DFT results

the aqueous cleavage of the In-N bond of In(OH)2(H2O)-NHIn(OH)2(H2O) (a cluster model of InN) by HF2⁻, 3 further explicit waters, etchant at 1 mol/L, a path on which the metal first binds the new group | PBE0-D3(BJ)/SMD//B3LYP-D4 (remark: this method missed its lab check; the change with temperature is unreliable; the metal has fewer neighbors than in many solids, so may react far more easily than its film; the metal may hold too few waters; ωB97M-V's barriers on metals are below measured ones; forms with a further bridge, which can be much lower, were left out) | log10 of the per-bond transition state theory rate in s⁻¹ at 80 °C in 1 M etchant 2.3